Simulation summary

crystal & symmetry & functional & remark & energy of mixing from Cu2MnSbS4 and Ag2MnSbS4 in the I-42m structure [meV/atom] \\
\hline
CuAgMnSbS4 & I-4 & MACE-MPA-0 (machine-learned potential) & doubtful: the cell and its end members may not have kept one structure & 0.772 \\